First-principles data

Within r2SCAN, monoclinic TaSb$_2$BiO$_{10}$ [Cm, #8] (pressurized to 8 GPa) is found to have a density of 7.281 g/cm³, a mean distance to the nearest neighbour of 1.927 Å and a mean distance from the Sb site to its 6 nearest neighbours of 1.946 Å.
Ba2CoPO6 [Fm-3m] was studied in MS-B86bl, where its net magnetic moment equals 0.40 μB per atom.
orthorhombic BaPdS$_2$ [Cmcm, #63] ((001) in-plane biaxial strain of -3%, no out-of-plane cell relaxation) was studied in r2SCAN (remark: doubtful), where its hole mass (harmonic mean over directions) equals 1.074 m_e.
tetragonal TaPd [P4/nmm, #129] ((001) biaxial strain, ε = -1.5%) was studied in r2SCAN, where its volume equals 16.3 Å³ per atom.